Computed values

transition-state theory on HSE06-D3(BJ)//r²SCAN+rVV10 predicts that the reaction O-H* + O-AlMe2* → (O)2AlMe* + CH4 (later ligand exchange; following O-H* + AlMe3 → O-AlMe2* + CH4; the grafted Al is bonded to one O and one OH of the surface) on amorphous SiO2 with 4.1 OH per nm² (1.45 nm² cell) (remark: r2SCAN+rVV10 missed its lab check on barriers; a higher saddle may lie on the way; one patch of a glass that a learned potential made) has a common logarithm of the reaction rate constant over the barrier (s⁻¹) at T = 100 °C of 5.2, a common logarithm of the reaction rate constant over the barrier (s⁻¹) at T = 200 °C of 6.7, a common logarithm of the reaction rate constant over the barrier (s⁻¹) at T = 300 °C of 7.7 and a common logarithm of the reaction rate constant over the barrier (s⁻¹) at T = 400 °C of 8.4.
transition-state theory on ωB97M-V//r²SCAN+rVV10 predicts that the reaction SiH2Cl* + H* → SiH2* + HCl(g) (elimination from an adsorbed fragment; the group's Cl leaves with the other site's H, and its Si atom bonds to that site) at the two atoms of one dimer (Si-SiH2Cl and Si-H) on otherwise H-covered Si(001)-2×1 (2.36 nm² cell) (remark: not checked against measurements) has a common logarithm of the rate constant in s⁻¹ for going from the path's initial state over the barrier at 400 °C of -8.7, a common logarithm of the rate constant in s⁻¹ for going from the path's initial state over the barrier at 600 °C of -3.7, a common logarithm of the rate constant in s⁻¹ for going from the path's initial state over the barrier at 800 °C of -0.5 and a common logarithm of the rate constant in s⁻¹ for going from the path's initial state over the barrier at 1000 °C of 1.6.
transition-state theory on r²SCAN+rVV10 gives the reaction CH3* + H* → CH4(g) (recombinative desorption) at the two atoms of one dimer (Si-CH3 and Ge-H) on otherwise Cl-passivated Si(001)-(2 × 1) surface (2.36 nm² cell) (remark: this method missed its lab check on barriers; a higher saddle may lie on the way; other bonds change too; the surface rearranged as it relaxed) a decadic logarithm of the unimolecular rate constant in s⁻¹ for barrier crossing at 400 °C of -4.2, a decadic logarithm of the unimolecular rate constant in s⁻¹ for barrier crossing at 600 °C of -0.2, a decadic logarithm of the unimolecular rate constant in s⁻¹ for barrier crossing at 800 °C of 2.4 and a decadic logarithm of the unimolecular rate constant in s⁻¹ for barrier crossing at 1000 °C of 4.2.
transition-state theory on rev-vdW-DF2//r²SCAN+rVV10 gives the reaction O-H* + (O)2MoCl3* → (O)3MoCl2* + HCl (later ligand exchange; following O-H* + MoCl5 → O-MoCl4* + HCl and then O-H* + O-MoCl4* → (O)2MoCl3* + HCl; the grafted Mo is bonded to two O and one OH of the surface) on hydroxylated α-Al2O3 substrate, (0001) face, bridging OH site density 15.3 nm⁻² (1.37 nm² cell) (remark: r2SCAN+rVV10 missed its lab check on barriers; a higher saddle may lie on the way; the products lie above the transition state) a log10 of the rate coefficient in s⁻¹ for the barrier crossing out of an intermediate at 100 °C of 5.2, a log10 of the rate coefficient in s⁻¹ for the barrier crossing out of an intermediate at 200 °C of 6.9, a log10 of the rate coefficient in s⁻¹ for the barrier crossing out of an intermediate at 300 °C of 8.1 and a log10 of the rate coefficient in s⁻¹ for the barrier crossing out of an intermediate at 400 °C of 8.9.
transition-state theory on r²SCAN+rVV10 predicts that the reaction N-H* + RuCp2 → N-Ru(C5H5)* + CpH (first ligand exchange) on NH2/NH-terminated β-Si3N4(0001) (6.0 NH2 nm⁻², 6.0 NH nm⁻²) (1.50 nm² cell) (remark: this method missed its lab check on barriers; the products lie above the transition state) has a log₁₀ of the first-order rate constant for reaction from the adsorbed state, in s⁻¹, at 100 °C of -20.7, a log₁₀ of the first-order rate constant for reaction from the adsorbed state, in s⁻¹, at 200 °C of -13.7, a log₁₀ of the first-order rate constant for reaction from the adsorbed state, in s⁻¹, at 300 °C of -9.1 and a log₁₀ of the first-order rate constant for reaction from the adsorbed state, in s⁻¹, at 400 °C of -5.8.
transition-state theory on HSE06-D3(BJ)//r²SCAN+rVV10 gives the reaction O-H* + O-AlMe2* → (O)2AlMe* + CH4 (later ligand exchange; following O-H* + AlMe3 → O-AlMe2* + CH4; the grafted Al is bonded to one O and one OH of the surface) on amorphous InGaZnO4 with 6.9 OH/nm² (1.16 nm² cell) (remark: r2SCAN+rVV10 missed its lab check on barriers; one patch of a glass that a learned potential made) a common logarithm of the reaction rate constant over the barrier (s⁻¹) at T = 100 °C of -1.6, a common logarithm of the reaction rate constant over the barrier (s⁻¹) at T = 200 °C of 1.1, a common logarithm of the reaction rate constant over the barrier (s⁻¹) at T = 300 °C of 2.9 and a common logarithm of the reaction rate constant over the barrier (s⁻¹) at T = 400 °C of 4.1.
transition-state theory on r²SCAN+rVV10 gives the reaction BH2* → BH* + H* (decomposition of an adsorbed fragment; the group's H moves to a surface Si atom that is three or more bonds from its site, and its B atom bonds to a surface Si atom that is bonded to its site) at the two atoms of one dimer (Si-BH2 and Si-H) on otherwise clean Si(001)-2×1 with one C atom substituted at the nearest equivalent top-layer site that is not bonded to the site (2.36 nm² cell) (remark: this method missed its lab check on barriers; the reference surface relaxed to a lower form; the surface rearranged as it relaxed) a common logarithm of the reaction rate constant over the barrier (s⁻¹) at T = 400 °C of 4.9, a common logarithm of the reaction rate constant over the barrier (s⁻¹) at T = 600 °C of 6.8, a common logarithm of the reaction rate constant over the barrier (s⁻¹) at T = 800 °C of 7.9 and a common logarithm of the reaction rate constant over the barrier (s⁻¹) at T = 1000 °C of 8.8.